Computed values

## α-titanium nitride bromide, oxygen atom occupying a nitrogen lattice site (O_N), in equilibrium with the host's decomposition products
r²SCAN+rVV10 with HSE06 band edges results
remark: further charges may be stable
defect formation enthalpy with the Fermi energy at midgap: -0.84 eV

## cubic Mg₄P₆N₁₂S (space group #217), silicon atom occupying a nitrogen lattice site (Si_N), defect formation energy minimized over growth conditions
r²SCAN with HSE06 band edges results
defect formation enthalpy with the Fermi energy at midgap: 6.03 eV